Calculated properties

| Formula | Symmetry | Functional | Remark | Result |
|---|---|---|---|---|
| Li5AlS4 | Pmmn | r2SCAN | - | E_hull 0.0 meV atom⁻¹; crystal binding energy relative to isolated atoms 3.83 eV per atom; ρ 1.76 g/cm3 |
| Mg4PdAg5 | C2/m | r2SCAN | - | absorption cross section per unit volume of a small sphere in water from 400 to 700 nm 24 μm²/μm³; absorption cross section per unit volume of a small sphere in water from 700 to 1350 nm 0.98 μm²/μm³ |
| Zr4Os2C | Fd-3m | r2SCAN | - | N(E_F) with SOC 0.54 per eV per atom; cohesive energy per atom with spin-orbit coupling (SOC) 7.09 eV per atom |
| Ni6GaSe2 | I4mm | r2SCAN | - | saturation magnetisation μ_0M_s 0.027 T; spin polarization at the Fermi level -13 % |
| CePN3 | Cmcm | r2SCAN | - | ΔE(VB1–VB2) 0.05 eV |
| PaRuZn2 | P21/m | r2SCAN | - | N(E_F) with SOC 0.43 per eV per atom |
| SrCaZnBi2 | Cmc21 | r²SCAN+rVV10 | - | ΔH_f -0.84 eV per atom |
| Ni5Pt | Amm2 | r2SCAN | - | ΔH_f 0.02 eV per atom |
| Sr2IrAl3 | P63/mmc | r2SCAN | - | average volume per atom 21.9 A^3/atom |
| Bi3ScTi3O12 | Pc | r²SCAN + SOC | - | VB spin splitting 3 meV; conduction band spin-splitting energy 7 meV; conduction band spin splitting parameter α_c 0.15 eV Å |
| Hf4C2SbTe | P-6m2 | r2SCAN | - | stiffness coefficient c11 236 GPa; stiffness coefficient c12 112 GPa; stiffness coefficient c13 102 GPa; stiffness coefficient c33 283 GPa; stiffness coefficient c44 119 GPa |
| PtCu6Au5 | Immm | r2SCAN | - | N(E_F) with SOC 0.24 per eV per atom |
| NH4AgCl3 | P-4m2 | r2SCAN | - | lightness (L*) 52; color coordinate a* 15; CIE 1976 b* coordinate 51; CIELAB chroma 53 |
| Sr2Au3Ga4Al | P-4m2 | r2SCAN | - | electron occupation of the 5d subshell per gold atom 9.6; gold 5d band centre (filled states only, Fermi level at zero) -5.14 eV; electron occupation of the 4s subshell per gallium atom 1.3; gallium 4s band centre (filled states only, Fermi level at zero) -6.37 eV; electron occupation of the 4p subshell per gallium atom 2.5; gallium 4p band centre (filled states only, Fermi level at zero) -2.93 eV |
| BaSrAu2P2 | P-3m1 | HSE06 | - | calculated bandgap 0.00 eV |
| BaThSb2 | R-3m | r²SCAN+rVV10 | - | shortest Th–Sb bond length 3.20 Å; shortest Ba–Sb bond length 3.50 Å |
| La8CuGe5 | I-4 | r2SCAN | - | average volume per atom 29.2 A^3/atom |
| La2MnSnO6 | R-3 | r²SCAN+U | - | average volume per atom 13.5 A^3/atom |
| TiVO4 | C2221 | r²SCAN+U | - | m_h* (∥ c) 0.78 m_e; effective hole mass parallel to a 1.4 m_e; m_h* (∥ b) 4.1 m_e |
| Sr2Pd3PtSi4 | P-4m2 | r2SCAN | - | density of states at the Fermi level 0.43 per eV per atom |
| Cs3Ag2MnCl8 | P-3m1 | HSE06 | - | calculated bandgap E_g for a single spin orientation 5.00 eV |
| Cs3TlHg2Br8 | P-3m1 | r2SCAN | - | r²SCAN bandgap excluding SOC 2.02 eV |
| Ca2CrNbO6 | Fm-3m | r²SCAN+U | - | E_hull 82 meV atom⁻¹; ρ 4.52 g/cm3 |
| C15H15Br2NO4 | P-1 | r²SCAN+rVV10 | - | ΔE(VB1–VB2) 0.17 eV |
| Pd7Bi2SbAs2 | I4/mmm | r2SCAN | - | Pd 4d partial density of states at the Fermi level per eV per Pd atom 0.31; Bi 6s partial density of states at the Fermi level per eV per Bi atom 0.033; Bi 6p partial density of states at the Fermi level per eV per Bi atom 0.48; Sb 5s partial density of states at the Fermi level per eV per Sb atom 0.081; Sb 5p partial density of states at the Fermi level per eV per Sb atom 0.53; As 4s partial density of states at the Fermi level per eV per As atom 0.033 |
| Al2TiI2Br6 | C2/m | r²SCAN+U+rVV10 | - | mean-field critical temperature 8.2 K; Weiss temperature -8.3 K; energy span of the magnon dispersion 2.1 meV; maximum magnon velocity v_max 2.1 km/s; slowest magnon speed 0.11 km/s |
| Zr2VFe3 | R-3m | r2SCAN | - | rigidity modulus 71.6 GPa; Young's modulus E 180 GPa; ν 0.25; ρ 7.22 g/cm3; bulk modulus 121 GPa; universal elastic anisotropy index 0.12 |
| SrAgO2 | C2/m | r2SCAN | - | ΔH_f -1.65 eV per atom |
| CaMn2B6 | Immm | r2SCAN | - | plasma frequency ω_p 2.88 eV; rms Fermi velocity ⟨v_F²⟩^(1/2) 3.60 ×10⁵ m/s; interconnect figure of merit ρλ 22.6 ×10⁻¹⁶ Ω m²; lowest plasma frequency ω_p 2.37 eV; maximum plasma frequency 3.68 eV; product of resistivity and electron mean free path along the most favourable axis 13.9 ×10⁻¹⁶ Ω m² |
| Sc3PdPtIn3 | P-6 | r2SCAN | - | shortest Sc–Pt bond length 2.76 Å; shortest Sc–Pd bond length 2.84 Å; shortest Pd–In bond length 2.90 Å |
| SrYPt2 | P4/mmm | r2SCAN | - | K_0 78 GPa |
| RhIr5Al6 | Cmmm | r2SCAN | metallic, and in good metals electrons carry most of the heat | Pugh's ratio B/G 2.03; longitudinal acoustic velocity 5.66 km/s; transverse acoustic velocity 3.09 km/s; average acoustic velocity 3.45 km/s; θ_D 432 K; lower limit of lattice thermal conductivity 1.2 W/m·K |